Q: What does r2SCAN ΔSCF on r2SCAN+rVV10 geometries give for an N atom (in C12H29N3Ta; bonded to C and Ta, and to Zr of the surface) of reacted Ta(NtBu)(NEt2)3 (split into C12H29N3Ta (on O and Zr) and C4H10N (on Zr)) on bare (1̄11) surface of monoclinic ZrO₂ (at a coverage of 0.56/nm²) (remark: its lab check passed, but had no case like this; other products may be lower)?
A: The N 1s binding energy (referenced to the vacuum level of the adsorbate-free surface, calibrated to one measured line) is 402.15 eV.

Q: What does r2SCAN ΔSCF on r2SCAN+rVV10 geometries give for an N atom (in C6H17HfN3; bonded to 2 C and Hf) of the adsorbed product of the step O-Hf(NMe2)3* + O → O-Hf(NMe2)2(NMeCH2)* + OH (earlier: Hf(NMe2)4 binds at O-H and loses NMe2 as HNMe2) on hydroxyl-covered monoclinic HfO₂(1̄11) with OH densities of 2.3 nm⁻² (terminal) and 2.3 nm⁻² (bridging) (at a coverage of 0.76/nm²) (remark: its lab check passed, but had no case like this; the product may have lower forms)?
A: The N 1s binding energy (referenced to the vacuum level of the adsorbate-free surface, calibrated to one measured line) is 402.69 eV.

Q: What does HSE06 ΔSCF on r2SCAN+rVV10 geometries give for an N atom (in C11H24N3Zr; bonded to 2 C and Zr; N-C 1.45 Å, N-Zr 2.11 Å) of reacted ZrCp(NMe2)3 (turned into C11H24N3Zr (with H from the slab, on O)) on β-Si₃N₄(0001) termination carrying 6.0 OH + 6.0 NH per nm² (at a coverage of 0.67/nm²) (remark: its lab check passed, but had no case like this; the surface is metastable, as it has a lower form; other products may be lower)?
A: The N 1s binding energy (referenced to the vacuum level of the adsorbate-free surface, calibrated to one measured line) is 402.61 eV and the N 1s relative binding energy (substrate line set to zero) is -0.29 eV.

Task: estimate the HSE06 ΔSCF on r2SCAN+rVV10 geometries result for an N atom (in a molecule with no bond to the surface; bonded to 2 N; accepting an H bond from O) of intact adsorbed benzotriazole on (2×1)-reconstructed Si(100) surface with one Si–OH and one Si–H per dimer, all Si–OH on the same side of the row (at a coverage of 0.85/nm²) (remark: its lab check passed, but had no case like this; the surface is metastable, as it has a lower form; less sure, as electrons probably drifted into a level that the hole pulls down).
Answer: N 1s binding energy (referenced to the vacuum level of the adsorbate-free surface, calibrated to one measured line) 405.99 eV